DFT results

| Crystal | System | Functional | q_Bader of the reacting Si atom at the transition state [e] | q_Bader of the reacting Cl atom at the transition state [e] | q_Bader of the reacting Hf atom at the transition state [e] | q_Bader of the reacting N atom at the transition state [e] |
|---|---|---|---|---|---|---|
| β-Si3N4(0001) slab with surface densities of 6.0 nm⁻² for Cl and 6.0 nm⁻² for NH | reaction Cl* + Hf(NMe2)4 → NMe2* + HfCl(NMe2)3 (Hf(NMe2)4 = tetrakis(dimethylamido)hafnium), surface cell area 1.50 nm² | r2SCAN+rVV10 | 3.05 | -0.75 | 2.40 | -1.23 |